With DFT-r2SCAN, we obtain for Pb substituting for In in Au2Zn2In [I4/mmm] (1 in 5) a D(E) averaged from about 0.4 eV below to about 0.4 eV above E_F of 0.299 states/eV per atom.

As measured, MnCo2Ge (Fm-3m) has an ordered moment of 3.6 μB (L21, for Mn). Calculations on MnCo2Ge [#225] with r2SCAN-L yield a D(E) averaged from about 0.4 eV below to about 0.4 eV above E_F of 0.341 states/eV per atom, an electron spin polarization in an energy window around E_F of 85.67 % and a highest spin moment of any atom of 3.101 Bohr magnetons.

Calculations on ScRuC2 [#129] with DFT-HSE06 yield a D(E) averaged from about 0.4 eV below to about 0.4 eV above E_F of 0.393 states/eV per atom.

With DFT-r2SCAN, we obtain for TaNiGe(001) surface [#62] (film thickness 3.6 Å) a calculated bandgap of 0.00 eV.

Calculations on NiCu(100) surface [#62] (film thickness 7.0 Å) with HSEsol yield a calculated bandgap of 0.00 eV.

With MS-PBEl, we obtain for a Ge substitutional on As (GeAs) in SrAuAs [#194] (sublattice concentration 1/8) (remark: doubtful) a substitutional energy of 0.69 eV.

With DFT-HSE06, we obtain for the (100) surface of ScGeO [P4/nmm] (9.2 Å film) a D(E) averaged from about 0.2 eV below to about 0.2 eV above E_F of 0.112 states/eV per atom.

Calculations on Mg2Pb5S7 [#12] with GW (G0W0 from r2SCAN) yield a calculated maximum bandgap in the neighbourhood of the Fermi energy of 0.561 eV and a calculated energy separation between the highest filled and lowest empty states of 0.561 eV.

Calculations on a Mn substitutional on Rh (MnRh) in ScRh2NiB [#123] (sublattice concentration 1/12) with DFT-PBEsol yield a substitutional energy of 1.55 eV.

Calculations on a neutral Pt vacancy (site 3 of 4) in Hf2Pt9Pd [P4/mmm] (24-atom cell) with DFT-r2SCAN yield a mean radial displacement of the defect's first coordination shell (positive outward) of -0.030 angstrom and a maximum change in position of a host atom of 0.057 angstrom.

With DFT-PBEsol, we obtain for Y3GaSi3 [#44] a calculated bandgap of 0.00 eV.

Calculations on the (110) surface of Zr3ZnN [Cmcm] (12.7 Å film) with BEEF-vdW yield a work function of 3.44 eV.

Calculations on neutral antisite Sc on the Y sublattice (ScY) (site 1 of 2) in La12Y3Sc [#123] (32-atom supercell, elemental reference states) with DFT-r2SCAN yield a ΔE_f of 0.10 eV.

Calculations on a Sc substitutional on Ti (ScTi) (site 1 of 2) in Ta3NbTi2C6 [#156] (sublattice concentration 1/8) with AM05 yield a D(E) averaged from about 0.4 eV below to about 0.4 eV above E_F of 0.309 states/eV per atom.

Calculations on a neutral Hf vacancy (next to 5 Hf, 1 Nb and 8 Zn) in Hf4NbZn5 [P4/mmm] (40-atom cell) with r2SCAN+SOC yield a D(E) averaged from about 0.4 eV below to about 0.4 eV above E_F of 0.543 states/eV per atom.

Calculations on a Cd substitutional on Zn (CdZn) in Ba2PtCuZn6 [#166] (sublattice concentration 1/18) with DFT-r2SCAN yield a D(E) averaged from about 0.4 eV below to about 0.4 eV above E_F of 0.481 states/eV per atom.

Calculations on a Mg substitutional on Mo (MgMo) in scheelite-type strontium molybdate (sublattice concentration 1/4) with PBEsol+SOC yield a cell spin magnetic moment of 4 Bohr magnetons, a highest spin moment of any atom of 0.688 Bohr magnetons and a maximum absolute m_orb over all atomic sites of 0.006 Bohr magnetons.

With rVV10, we obtain for NbCr(110) surface [#221] (film thickness 8.7 Å) a surface energy per unit area of 2.78 J m-2.

Calculations on PdAuNiSn2(11-20) surface [#156] (film thickness 4.4 Å) with DFT-r2SCAN yield a surface energy per unit area of 0.81 J m-2.

Calculations on CaPd2GeSi [#129] with optB88-vdW yield a D(E) averaged from about 0.4 eV below to about 0.4 eV above E_F of 0.480 states/eV per atom.

With DFT-HSE06, we obtain for Ti2VC(11-20) surface [#194] (film thickness 7.3 Å) a D(E) averaged from about 0.2 eV below to about 0.2 eV above E_F of 0.394 states/eV per atom.

Calculations on neutral antisite Si on the Cu sublattice (SiCu) (site 4 of 4) in Cu6InSi [#25] (simulation box of 32 atoms) with DFT-HSE06 yield a D(E) averaged from about 0.4 eV below to about 0.4 eV above E_F of 0.207 states/eV per atom.

Calculations on TiAlBr6 [#148] with PBEsol+DMFT yield a calculated bandgap of 0.42 eV.

With DFT-r2SCAN, we obtain for IrSnTe4 [C2/m] a D(E) averaged from about 0.2 eV below to about 0.2 eV above E_F of 0.375 states/eV per atom.